Calculated properties

PBEsol gives neutral interstitial tin (Sn_i) in Sn2AuSb in R3m, no. 160 (28-site supercell, all Δμ = 0 relative to the elemental phases) (remark: doubtful: the cell, or its vacuum, may be too small for this result) a formation energy of 0.20 eV. r2SCAN predicts that a neutral Zn vacancy in Ir2Zn2Ga in P4/mbm (30-atom cell, from the pure elements) has a formation energy of 1.56 eV. MACE-MPA-0 (machine-learned potential) gives a neutral vacant potassium site (Va_K) (site 2 of 2) in PbCdK2O4 in P2/m, no. 10 (32-site supercell, all Δμ = 0 relative to the elemental phases) a formation energy of 2.32 eV. r2SCAN gives a neutral vacant platinum site (Va_Pt) in NiPtCo4 in P6/mmm, no. 191 (36-site supercell, all Δμ = 0 relative to the elemental phases) (remark: doubtful: a reported test of magnetic order or of stability may not show what is said of it) a formation energy of 1.80 eV. PBEsol predicts that the neutral oxygen interstitial (O_i) in AlIn4N2As3 in P1, no. 1 (30-site supercell, all Δμ = 0 relative to the elemental phases) has a formation energy of -1.72 eV. r2SCAN+D3(BJ)-ATM gives a neutral Al vacancy (site 2 of 3) in GaAlAs2 in P3m1 (48-atom cell, from the pure elements) (remark: doubtful: it includes the strain energy of another functional's geometry) a formation energy of 4.28 eV. r2SCAN predicts that a neutral vacant vanadium site (Va_V) in Mo7V2 in P-3m1, no. 164 (molybdenum-rich, 36 atoms/cell) has a formation energy of 3.47 eV. PET-OMAD-S (machine-learned potential) gives a neutral vacant selenium site (Va_Se) in TaTl2KSe4 in I-42m, no. 121 (32-site supercell, all Δμ = 0 relative to the elemental phases) a formation energy of 3.65 eV. LAK predicts that a neutral La vacancy in LaMn2Al2C in P4/mmm (24-atom cell, from the pure elements) (remark: doubtful: it includes the strain energy of another functional's geometry) has a formation energy of 2.40 eV. HSE06 predicts that a neutral vacant nitrogen site (Va_N) in Hf4BN3 in Pm-3m, no. 221 (32-site supercell, all Δμ = 0 relative to the elemental phases) (remark: doubtful: it includes the strain energy of another functional's geometry) has a formation energy of 3.57 eV. r2SCAN predicts that a neutral vacant silicon site (Va_Si) (site 3 of 8) in Sn3GeSi8 in P3m1, no. 156 (48-site supercell, all Δμ = 0 relative to the elemental phases) (remark: doubtful) has a formation energy of 1.40 eV. PBEsol predicts that a neutral vacant calcium site (Va_Ca) in PtCuCaGe2 in I-4m2, no. 119 (25-site supercell, all Δμ = 0 relative to the elemental phases) has a formation energy of 3.42 eV. r2SCAN predicts that a neutral vacant nitrogen site (Va_N) in Hf3C2N in P-3m1, no. 164 (54-site supercell, all Δμ = 0 relative to the elemental phases) (remark: doubtful) has a formation energy of 3.54 eV. rev-vdW-DF2 predicts that a neutral vacant selenium site (Va_Se) (site 6 of 7) in MoTa4S3Se7 in R3m, no. 160 (45-site supercell, all Δμ = 0 relative to the elemental phases) (remark: doubtful: it includes the strain energy of another functional's geometry) has a formation energy of 2.85 eV. PBEsol gives a neutral vacant nickel site (Va_Ni) in Ni4Hf3Si4 in Immm, no. 71 (33-site supercell, all Δμ = 0 relative to the elemental phases) a formation energy of 2.18 eV. PET-OMat-S (machine-learned potential) predicts that the neutral hydrogen interstitial (H_i) in In2Sc2Y3N7 in R3m, no. 160 (42-site supercell, all Δμ = 0 relative to the elemental phases) has a formation energy of 0.68 eV. r2SCAN+D4 predicts that a neutral Al-on-In antisite (site 3 of 3) in In5AlP6 in Pmm2 (24-atom cell, from the pure elements) (remark: doubtful: it includes the strain energy of another functional's geometry) has a formation energy of -0.56 eV. r2SCAN+rVV10 predicts that a neutral Cu-on-Si antisite (next to 6 Cu, 2 Hf and 1 Ti) in Hf2TiCu4Si4 in C2/m (33-atom cell, from the pure elements) (remark: doubtful: it includes the strain energy of another functional's geometry) has a formation energy of 0.83 eV. GAM predicts that a neutral Al-on-V antisite (next to 6 Al, 4 Cr and 4 V) in V3Cr2Al2 in R-3m (28-atom cell, from the pure elements) (remark: doubtful: it includes the strain energy of another functional's geometry) has a formation energy of -0.25 eV. PBEsol predicts that the neutral carbon interstitial (C_i) in In5ZnRh2 in P4_2/m, no. 84 (32-site supercell, all Δμ = 0 relative to the elemental phases) has a formation energy of 3.09 eV. PBEsol gives a neutral H interstitial in IrRh4Al5 in P4/mmm (40-atom cell, from the pure elements) a formation energy of 1.23 eV. PET-OMat-S (machine-learned potential) predicts that a neutral Sc-on-Mn antisite in Sc2MnS4 in Fd-3m (28-atom cell, from the pure elements) (remark: not the ground state) has a formation energy of -2.16 eV. PBEsol predicts that neutral interstitial silicon (Si_i) in La8SiBi5 in I-4, no. 82 (28-site supercell, all Δμ = 0 relative to the elemental phases) has a formation energy of -0.06 eV. HSE06 predicts that a neutral aluminum antisite on the indium site (Al_In) (site 3 of 4) in AlIn2P2As in P3m1, no. 156 (48-site supercell, all Δμ = 0 relative to the elemental phases) (remark: doubtful: it includes the strain energy of another functional's geometry) has a formation energy of -0.74 eV. PET-OMat-S (machine-learned potential) predicts that a neutral vacant yttrium site (Va_Y) in ZrSc2YSb2 in I4mm, no. 107 (30-site supercell, all Δμ = 0 relative to the elemental phases) has a formation energy of 2.50 eV. r2SCAN predicts that the neutral hydrogen interstitial (H_i) in AlV3C2 in P6_3/mmc, no. 194 (48-site supercell, all Δμ = 0 relative to the elemental phases) has a formation energy of 0.50 eV. PBEsol predicts that a neutral vacant germanium site (Va_Ge) (8-fold site) in Hf5Ge4 in P6_3/mcm, no. 193 (germanium-rich, 36 atoms/cell) has a formation energy of 1.18 eV. r2SCAN predicts that a neutral vacant germanium site (Va_Ge) in Ag4SrGe2 in P2/m, no. 10 (28-site supercell, all Δμ = 0 relative to the elemental phases) has a formation energy of 0.94 eV. BEEF-vdW predicts that a neutral vacant indium site (Va_In) in In3Y10Te3 in P-62m, no. 189 (32-site supercell, all Δμ = 0 relative to the elemental phases) (remark: doubtful: it includes the strain energy of another functional's geometry) has a formation energy of 2.62 eV. r2SCAN predicts that a neutral vacant tantalum site (Va_Ta) in PtRu2Ta in P4/mmm, no. 123 (32-site supercell, all Δμ = 0 relative to the elemental phases) has a formation energy of 5.01 eV. PET-OMat-S (machine-learned potential) predicts that a neutral vacant nitrogen site (Va_N) (next to 1 Ti and 5 Zr) in TiZr3N4 in Cmmm, no. 65 (32-site supercell, all Δμ = 0 relative to the elemental phases) has a formation energy of 3.24 eV. rev-vdW-DF2 gives a neutral vacant molybdenum site (Va_Mo) in MoTaS4 in P-6m2, no. 187 (24-site supercell, all Δμ = 0 relative to the elemental phases) a formation energy of 6.63 eV.